Simulation summary

Crystal	Functional	Remark	Result
film of Pm$\bar{3}$m TlBr (100) on P4$_{2}$/mnm MgH$_{2}$ (100)	r2SCAN+rVV10	-	work of interfacial separation 0.146 J/m2; shortest distance across the interface 2.69 Å; interface dipole potential step ΔV 0.0152 eV
film of Fm$\bar{3}$m Na$_{2}$Se (111) on P6$_{3}$mc CdS (0001)A	r2SCAN+rVV10	-	work of interfacial separation 0.708 J/m2; shortest distance across the interface 2.77 Å; interface dipole potential step ΔV -1.95 eV
film of Pm$\bar{3}$m Sc$_{3}$InN (110) on R$\bar{3}$m RbDyO$_{2}$ (10$\bar{1}$4)	r2SCAN+rVV10	this method failed a lab check: work of separation	work of interfacial separation 1.19 J/m2
film of C2/c SrAl$_{4}$O$_{7}$ (100) on P6$_{3}$/mmc MoTe$_{2}$ (0001)	r2SCAN+rVV10	-	work of interfacial separation 0.323 J/m2; shortest distance across the interface 3.18 Å; interface dipole potential step ΔV -0.363 eV
film of Pm$\bar{3}$m VIr$_{3}$ (110) on Im$\bar{3}$m W (110)	r2SCAN+rVV10	-	work of interfacial separation 5.94 J/m2; shortest distance across the interface 2.51 Å; junction contact potential -0.298 eV
film of F$\bar{4}$3m CuBr (110) on Fdd2 Sr$_{3}$As$_{4}$ (010)	r2SCAN+rVV10	-	work of interfacial separation 0.742 J/m2; shortest distance across the interface 2.26 Å; interface dipole potential step ΔV 1.21 eV
film of F$\bar{4}$3m NdPdBi (100) on I$\bar{4}$ BAsO$_{4}$ (100)	r2SCAN+rVV10	-	work of interfacial separation 1.09 J/m2; shortest distance across the interface 2.32 Å; interface dipole potential step ΔV -1.72 eV
film of P6$_{3}$/mmc Mo$_{2}$GaC (0001) on Cmc2$_{1}$ Zn$_{2}$PN$_{3}$ (100)	r2SCAN+rVV10	this method failed a lab check: work of separation	work of interfacial separation 2.55 J/m2
film of Fm$\bar{3}$m Ag (111) on Fm$\bar{3}$m Cu (111)	r2SCAN+rVV10	-	work of interfacial separation 2.63 J/m2; shortest distance across the interface 2.49 Å; junction contact potential -0.437 eV
film of P6$_{3}$/mmc MoTe$_{2}$ (0001) on P$\bar{3}$m1 ZrS$_{2}$ (0001)	r2SCAN+rVV10	-	work of interfacial separation 0.342 J/m2; shortest distance across the interface 3.72 Å; interface dipole potential step ΔV -0.706 eV
film of P$\bar{3}$m1 Nd$_{2}$O$_{3}$ (0001) on P6$_{3}$/mmc WSe$_{2}$ (0001)	r2SCAN+rVV10	-	work of interfacial separation 0.364 J/m2; shortest distance across the interface 3.14 Å; interface dipole potential step ΔV 0.0635 eV
film of P4/nmm CaHI (001) on P6$_{3}$/mmc MoSe$_{2}$ (0001)	r2SCAN+rVV10	-	work of interfacial separation 0.246 J/m2; shortest distance across the interface 3.87 Å; interface dipole potential step ΔV -0.0309 eV
film of P4mm PbTiO$_{3}$ (100) on F$\bar{4}$3m CdS (110)	r2SCAN+rVV10	-	work of interfacial separation 0.751 J/m2; shortest distance across the interface 2.33 Å; interface dipole potential step ΔV -1.23 eV
film of P6$_{3}$mc CdS (0001)A on Fm$\bar{3}$m PbS (111)	r2SCAN+rVV10	-	work of interfacial separation 0.637 J/m2; shortest distance across the interface 2.57 Å; interface dipole potential step ΔV 0.594 eV
P4/nmm NaMgAs(001) on P-3m1 HfS2(0001)	r2SCAN+rVV10	-	work of interfacial separation 0.476 J/m2; shortest distance across the interface 2.90 Å; interface dipole potential step ΔV -2.20 eV
film of F$\bar{4}$3m LiZnP (110) on I$\bar{4}$2d CuInSe$_{2}$ (110)	r2SCAN+rVV10	-	work of interfacial separation 1.28 J/m2; shortest distance across the interface 2.27 Å; interface dipole potential step ΔV -0.779 eV